DFT results

Formula	System	Theory	Remark	Quadrupole coupling C_Q of ¹⁷O [MHz]
low-density amorphous InGaZnO$_{4}$ (5.53 g/cm³)	O atom (bonded to 2 In and 1 Ga; 3.23 Å from the defect) at interstitial H (charge -1; as a hydroxyl; nearest metals In at 2.5 Å, In at 2.7 Å, Ga at 2.9 Å, In at 3.0 Å and Ga at 3.0 Å)	LAK on r²SCAN geometries	such values missed their lab check; a learned potential made the glass; it may ionize in a larger cell; metals trap two of the electrons, and in HSE06 such forms are almost never as stable as charge +1	4.79